Computed values

With DFT-r2SCAN, we obtain for GeO₄Ti (space group No. 88) an average electronic part of the relative permittivity of 5.913, a mean long-wavelength refractive index of 2.432 and a ne − no of -0.115.

With DFT-PBEsol, we obtain for HfS₈Si₂Ti (space group No. 119) (-2.25% [100] uniaxial strain) (remark: doubtful) an average electronic part of the relative permittivity of 11.28 and a mean long-wavelength refractive index of 3.358.

With r²SCAN+D4, we obtain for GaInLi₂Se₄ (space group No. 82) (6 GPa) an average electronic part of the relative permittivity of 5.543, a mean long-wavelength refractive index of 2.354 and a ne − no of 0.052.

Calculations on GaInN₄Y₂ (space group No. 160) (+2.4% [112̄0] uniaxial strain) with r²SCAN+D3(BJ) (remark: doubtful) yield an average electronic part of the relative permittivity of 6.900 and a mean long-wavelength refractive index of 2.627.

Calculations on AgS₄Sn₂Y (space group No. 10) (-2% [001] uniaxial strain) with DFT-PBEsol (remark: doubtful) yield an average electronic part of the relative permittivity of 13.54 and a mean long-wavelength refractive index of 3.680.

Calculations on SrCaMg4P2As2 (space group Cm) with DFT-PBEsol yield an average electronic part of the relative permittivity of 8.557 and a mean long-wavelength refractive index of 2.925.

Calculations on LaAuS3 (space group P21/m) with DFT-r2SCAN yield an average electronic part of the relative permittivity of 7.915 and a mean long-wavelength refractive index of 2.813.

With DFT-PBEsol, we obtain for CaS3 (space group Aea2) (on the lattice of SrS3) (remark: doubtful) an average electronic part of the relative permittivity of 5.984 and a mean long-wavelength refractive index of 2.446.

Calculations on Ag₂O₃Si (space group No. 14) with DFT-r2SCAN (remark: doubtful) yield an average electronic part of the relative permittivity of 4.060 and a mean long-wavelength refractive index of 2.015.

Calculations on CsRb3Sr2Ca2As4 (space group Fmm2) with DFT-r2SCAN yield an average electronic part of the relative permittivity of 5.321 and a mean long-wavelength refractive index of 2.307.

Calculations on BaFGeSc (space group No. 129) with r²SCAN+D3(BJ) (remark: doubtful) yield an average electronic part of the relative permittivity of 8.042 and a mean long-wavelength refractive index of 2.836.

With HLE16, we obtain for MoW2N6 (space group C222) (remark: doubtful) an average electronic part of the relative permittivity of 14.90 and a mean long-wavelength refractive index of 3.861.

With DFT-r2SCAN, we obtain for Cs2PbZn2S4 (space group C2/m) an average electronic part of the relative permittivity of 5.109 and a mean long-wavelength refractive index of 2.260.

With DFT-r2SCAN, we obtain for Ag₂AlSbTe₄ (space group No. 82) (remark: doubtful) an average electronic part of the relative permittivity of 10.74 and a mean long-wavelength refractive index of 3.277.

Calculations on Ca3MgC6 (space group Pm) with DFT-PBEsol yield an average electronic part of the relative permittivity of 6.340 and a mean long-wavelength refractive index of 2.518.

Calculations on BiLaLi₂Se₄ (space group No. 10) with DFT-r2SCAN yield an average electronic part of the relative permittivity of 7.912 and a mean long-wavelength refractive index of 2.813.